Computed values

According to DFT (PBE), Cu2H2OS [Pm] has a longest Cu–neighbour distance in the first coordination sphere of 2.605 Å. At the DFT (PBEsol) level, Cu3Ni [Cmmm] (-1.2% equibiaxial strain in (100)) shows a longest Cu–neighbour distance in the first coordination sphere of 2.537 Å and an ε_zz (z normal to the (100) plane) of 1.173 %. At the DFT (PBE) level, Ir2PtCuAl4 [Pm] (+2% uniaxial strain along [100]) shows a longest Cu–neighbour distance in the first coordination sphere of 2.909 Å and an average strain perpendicular to the loading direction of -0.765 %. At the r2SCAN meta-GGA level, AlCu2O4Sc [C2/m] (uniaxial strain ∥ [010]: -0.5%) shows a longest Cu–neighbour distance in the first coordination sphere of 1.846 Å and an average strain perpendicular to the loading direction of 0.096 %. According to rev-vdW-DF2, CuBiH4 [Cmmm] (at 8 GPa) has a longest Cu–neighbour distance in the first coordination sphere of 1.768 Å and a (V − V_0)/V_0 of -11.02 %. At the r2SCAN meta-GGA level, Cu5PdSn2 [Pm] (uniaxial strain ∥ [100]: -1%) shows a longest Cu–neighbour distance in the first coordination sphere of 2.898 Å and an average strain perpendicular to the loading direction of 0.341 %. According to DFT (PBE), CuZr [Cm] (+3% equibiaxial strain in (010)) has a longest Cu–neighbour distance in the first coordination sphere of 3.368 Å and an ε_zz (z normal to the (010) plane) of -3.143 %. According to r2SCAN meta-GGA, PtCu3 [C2/m] (-2.25% biaxial strain in the (100) plane) has a longest Cu–neighbour distance in the first coordination sphere of 2.671 Å and an ε_zz (z normal to the (100) plane) of 1.907 %. At the r2SCAN meta-GGA level, distrontium cuprate [Immm] (uniaxial strain ∥ [010]: +1.5%) shows a longest Cu–neighbour distance in the first coordination sphere of 1.996 Å and an average strain perpendicular to the loading direction of -0.381 %. At the DFT (PBE) level, CuMg6Sn [Amm2] shows a longest Cu–neighbour distance in the first coordination sphere of 3.588 Å. According to DFT-LDA, Cu2FeSnS4 [Fmm2] (+4.5% biaxial strain in the (100) plane) has a longest Cu–neighbour distance in the first coordination sphere of 2.294 Å and an ε_zz (z normal to the (100) plane) of -4.541 %. At the r2SCAN meta-GGA level, Ir3CuAl12 [Pmm2] (at 10 GPa) shows a longest Cu–neighbour distance in the first coordination sphere of 2.801 Å and a (V − V_0)/V_0 of -5.840 %.